SnCdK2 in Cmcm, No. 63, temperature: 300 by scattering in proportion to the density of states in r2SCAN → thermoelectric power of the undoped compound at 300 K, with relaxation time inversely proportional to the density of states -173 μV K⁻¹
Bi2Cd2LiCs in P-3m1, No. 164, temperature: 300 by scattering in proportion to the density of states in r2SCAN with spin-orbit coupling → thermoelectric power of the undoped compound at 300 K, with relaxation time inversely proportional to the density of states -110 μV K⁻¹